Calculated properties

Ga4C3 (R-3m), ε_biax = +0.8% in the (0001) plane | hybrid DFT (HSE06) | calculated direct gap Eg,dir 2.047 eV | ΔE vs. the undeformed cell 2.041 meV/atom | average in-plane stress (σxx + σyy)/2 (tensile > 0) 3.265 GPa
CsNaHgS2 (I-4m2) | LDA+U (remark: without LO-TO splitting) | highest phonon wavenumber at q = 0 (without LO–TO splitting) 286 cm^-1